Simulation summary

r²SCAN+rVV10//rev-vdW-DF2 gives the reaction CH2CHCH* → CHCHCH* + H* on Rh(211) (remark: the same calculation in rev-vdW-DF2 missed its lab check; the slab's lower magnetic state isn't used) a forward activation barrier from the adsorbed reactant of 0.40 eV.